First-principles data

the gas-phase dissociative ionization e⁻ + V(O)H3 → VH3 + O⁺ + 2 e⁻ | ωB97M-V//ωB97X-D3(BJ) (remark: not checked against measurements; unsure, as CCSD(T) disagrees) | 0 K thermochemical limit for the reaction 19.59 eV
gas-phase dissociative electron attachment e⁻ + Si(OMe)4 → Si(OMe)3 + OCH3⁻ | PBE0-D3(BJ)//ωB97X-D3(BJ) (remark: not checked against measurements) | 0 K thermochemical limit for the reaction 3.64 eV
dissociative ionization of gas-phase BH3(NH3) by electron impact to give BH2(NH3)⁺ + H + 2e⁻ | CCSD(T)//ωB97X-D3(BJ) (remark: not checked against measurements) | 0 K thermochemical limit for the reaction 9.94 eV
gas-phase dissociative electron attachment e⁻ + tBuBr → CH3CBrCH3⁻ + CH3, parent molecule: tert-butyl bromide | B2GP-PLYP-D3(BJ)//ωB97X-D3(BJ) (remark: not checked against measurements) | 0 K thermochemical limit for the reaction 2.99 eV
gas-phase ion-pair formation e⁻ + InMe2Et → InMeEt⁺ + CH3⁻ + e⁻ | ωB97M-V//ωB97X-D3(BJ) (remark: not checked against measurements) | 0 K thermochemical limit for the reaction 8.41 eV
dipolar dissociation (DD) channel e⁻ + GeF3(OH) → [OH]⁻ + [GeF3]⁺ + e⁻ (gas phase) | B2GP-PLYP-D3(BJ)//ωB97X-D3(BJ) (remark: not checked against measurements) | 0 K thermochemical limit for the reaction 12.77 eV
the gas-phase dissociative electron attachment e⁻ + PCl3 → PCl2⁻ + Cl | r2SCAN-D4//ωB97X-D3(BJ) (remark: not checked against measurements) | 0 K thermochemical limit for the reaction 1.81 eV
gas-phase dissociative ionization e⁻ + IrCp(CO)(NMe3) → IrCp(NMe3)⁺ (rearranged) + CO + 2 e⁻ | ωB97M-V//ωB97X-D3(BJ) (remark: not checked against measurements) | 0 K thermochemical limit for the reaction 7.99 eV
gas-phase ion-pair formation e⁻ + Mo(NtBu)2Cl → Mo(NtBu)2⁺ + Cl⁻ + e⁻ | B2GP-PLYP-D3(BJ)//ωB97X-D3(BJ) (remark: not checked against measurements; spin-contaminated) | 0 K thermochemical limit for the reaction 7.76 eV
gas-phase ion-pair formation e⁻ + Zn(CH2tBu)Cl → ZnCl⁻ + CH2tBu⁺ (rearranged) + e⁻ | PBE0-D3(BJ)//ωB97X-D3(BJ) (remark: not checked against measurements) | 0 K thermochemical limit for the reaction 7.33 eV
gas-phase dissociative electron attachment e⁻ + Ti(NMe2)(OH) → Ti(OH) + NMe2⁻ | r2SCAN-D4//ωB97X-D3(BJ) (remark: not checked against measurements; a ground state's spin is unsure) | 0 K thermochemical limit for the reaction 3.13 eV
gas-phase dissociative electron attachment e⁻ + SnMe2(vinyl) → SnMe(vinyl) + CH3⁻ | PBE0-D3(BJ)//ωB97X-D3(BJ) (remark: not checked against measurements) | 0 K thermochemical limit for the reaction 1.70 eV
electron-induced heterolytic dissociation Rh(CO)(PF3) → Rh(PF3)⁻ + CO⁺ in the gas phase | CCSD(T)//ωB97X-D3(BJ) (remark: not checked against measurements; some of this molecule's thresholds have a large triples correction) | 0 K thermochemical limit for the reaction 13.92 eV
TaCl2Br + Cl⁺ + 2e⁻ channel in the electron ionization of gas-phase TaCl3Br | CCSD(T)//ωB97X-D3(BJ) (remark: not checked against measurements; a ground state's spin is unsure) | 0 K thermochemical limit for the reaction 17.30 eV
gas-phase dissociative ionization e⁻ + SiI(NMe2)2 → Si(NMe2)2 + I⁺ + 2 e⁻ | r2SCAN-D4//ωB97X-D3(BJ) (remark: not checked against measurements) | 0 K thermochemical limit for the reaction 12.16 eV
gas-phase dissociative electron attachment e⁻ + ZrPhCl3 → ZrPhCl2⁻ + Cl | r2SCAN-D4//ωB97X-D3(BJ) (remark: not checked against measurements; a ground state's spin is unsure) | 0 K thermochemical limit for the reaction 3.74 eV